First-principles data

With B2GP-PLYP-D3(BJ)//ωB97X-D3(BJ), we obtain for the loss of Cl⁻ from ZrFCl3 on gas-phase electron attachment to leave neutral ZrFCl2 (remark: not checked against measurements) a thermochemical threshold energy at 0 K of 1.46 eV.